Simulation summary

| compound | space group | functional | remark | result |
|---|---|---|---|---|
| trigonal TiSe₂(0001) on orthorhombic AlGaN₂(010) [wurtzite (10-10)] | - | r2SCAN+rVV10 | this method failed a lab check: work of separation | work of separation W_sep 0.541 J m⁻² |
| tetragonal FeNi(100) on monoclinic Zn₃Mo₂O₉(001) | - | r2SCAN+rVV10 | this method failed a lab check: work of separation | work of separation W_sep 1.50 J m⁻² |
| La8Ge5I | I-4 | r2SCAN meta-GGA | - | first-step magnesium uptake by weight of starting material 1.1 % |
| tetragonal SmSF(001) with a rhombohedral Sr₃P₂O₈(0001) overlayer | - | r2SCAN+rVV10 with HSE06 band edges | 4f levels left out | valence band offset of Sr₃P₂O₈ with respect to SmSF 0.986 eV; conduction band offset of Sr₃P₂O₈ with respect to SmSF 6.48 eV |